rutile TiO2 (P42/mnm), Rh on Ti's site, charge 0, spin 1/2, about C2h symmetry, nucleus: Rh with 6 O at 1.95 to 2.00 Å, part of the defect and with the most spin by DD-PBE0 on HSE06 geometries (remark: transition-metal guests' couplings missed their lab check; the orbital term is left out, and may be large) → ¹⁰³Rh isotropic hyperfine coupling constant A_iso 33.9 MHz, anisotropic ¹⁰³Rh hyperfine constant b (A∥ = a + 2b) 20.7 MHz